DFT results

Q: What does rev-vdW-DF2 give for BaBe$_{4}$As$_{2}$Se$_{2}$ in Amm2, orthorhombic?
A: The formation energy per atom is -0.71 eV/atom.

Task: estimate the r²SCAN result for VMnBe$_{4}$ in F$\bar{4}$3m, cubic (without spin polarization).
Answer: formation energy per atom -0.27 eV/atom

Q: What does r²SCAN+rVV10 give for Ag$_{2}$AuGaF$_{6}$ in P2$_{1}$/c, monoclinic?
A: The formation energy per atom is -1.77 eV/atom.

Task: estimate the r²SCAN+rVV10 result for Rb$_{4}$MgI$_{6}$ in Im$\bar{3}$m, cubic.
Answer: formation energy per atom -1.53 eV/atom

Q: What does r²SCAN give for EuRhPt in Imma, orthorhombic?
A: The formation energy per atom is -0.82 eV/atom.

Q: What does r²SCAN give for Y$_{2}$NiAu in Fm$\bar{3}$m, cubic?
A: The formation energy per atom is -0.58 eV/atom.

Q: What does r²SCAN give for LiTlMoO$_{4}$ in P6$_{3}$, hexagonal?
A: The formation energy per atom is -2.01 eV/atom.

Task: estimate the HSE06+D3 result for BI$_{3}$ (boron triiodide) in P6$_{3}$/m, hexagonal.
Answer: formation energy per atom -0.04 eV/atom
In experiments on it, the formation enthalpy is -37 kJ/mol.

Task: estimate the r²SCAN+rVV10 result for NaRuO$_{3}$ in C2/m, monoclinic.
Answer: formation energy per atom -1.36 eV/atom

Q: What does r²SCAN give for LiMn2TaO6 in R3?
A: The formation energy per atom is -2.48 eV/atom.

Task: estimate the r²SCAN+rVV10 result for ReNF$_{3}$ in I$\bar{4}$, tetragonal.
Answer: formation energy per atom -1.74 eV/atom

Q: What does r²SCAN give for KY(CO$_{3}$)$_{2}$ (potassium yttrium carbonate) in C2/c, monoclinic?
A: The formation energy per atom is -2.32 eV/atom.

Task: estimate the r²SCAN result for LiYTl in P6$_{3}$/mmc, hexagonal.
Answer: formation energy per atom -0.41 eV/atom

Q: What does HSE give for AgAuI$_{2}$ in P4$_{2}$/m, tetragonal?
A: The formation energy per atom is -0.27 eV/atom.

Q: What does GGA-PBE give for CaSm$_{3}$H$_{6}$ in R$\bar{3}$m, rhombohedral?
A: The formation energy per atom is -0.57 eV/atom.

Q: What does r²SCAN give for LaPdGa6 in P4/mmm?
A: The formation energy per atom is -0.58 eV/atom.

Task: estimate the r²SCAN+rVV10 result for LiMnFeO$_{4}$ in Imma, orthorhombic.
Answer: formation energy per atom -2.01 eV/atom

Q: What does r²SCAN give for La$_{2}$RhAuSn$_{2}$ in P2$_{1}$/m, monoclinic?
A: The formation energy per atom is -0.92 eV/atom.

Task: estimate the GGA-PBE result for Dy3Cu4Ge4 in Immm.
Answer: formation energy per atom -0.64 eV/atom

Task: estimate the GGA-PBE result for CrPS3 in P63.
Answer: formation energy per atom -0.36 eV/atom

Task: estimate the r²SCAN result for TaNiP$_{2}$ in Pnma, orthorhombic.
Answer: formation energy per atom -0.75 eV/atom

Task: estimate the HSE result for LiBO$_{2}$ (lithium metaborate) in Pmc2$_{1}$, orthorhombic.
Answer: formation energy per atom -2.41 eV/atom
As measured, LiBO2 (P21/c) has a formation enthalpy of -1032.2 kJ/mol (298.15 K).

Task: estimate the r²SCAN result for LiTcO$_{4}$ (lithium pertechnetate) in Fd$\bar{3}$m, cubic.
Answer: formation energy per atom -1.74 eV/atom

Q: What does r²SCAN give for CoV$_{2}$O$_{4}$(OH) in Cc, monoclinic?
A: The formation energy per atom is -2.03 eV/atom.

Task: estimate the r²SCAN+rVV10 result for Mo$_{2}$O$_{5}$ (molybdenum pentoxide) in P$\bar{1}$, triclinic.
Answer: formation energy per atom -2.01 eV/atom

Q: What does r²SCAN+U give for inverse spinel FeGa$_{2}$O$_{4}$ in Imma, orthorhombic?
A: The formation energy per atom is -1.98 eV/atom.

Q: What does r²SCAN+U give for Sr$_{3}$CrSbO$_{7}$ in I4mm, tetragonal?
A: The formation energy per atom is -2.67 eV/atom.

Task: estimate the r²SCAN result for Si$_{3}$P$_{4}$ in I$\bar{4}$2m, tetragonal (without spin polarization).
Answer: formation energy per atom -0.15 eV/atom

Q: What does r²SCAN give for Yb$_{2}$ZrS$_{4}$ in C2/m, monoclinic?
A: The formation energy per atom is -2.17 eV/atom.

Task: estimate the GGA-PBE result for Cs$_{4}$OI$_{2}$ in I4/mmm, tetragonal.
Answer: formation energy per atom -1.33 eV/atom

Task: estimate the r²SCAN+rVV10 result for AgRhP2S6 in P-31c.
Answer: formation energy per atom -0.35 eV/atom

Task: estimate the r²SCAN+D4 result for IrAsTe in Pmn2$_{1}$, orthorhombic.
Answer: formation energy per atom -0.49 eV/atom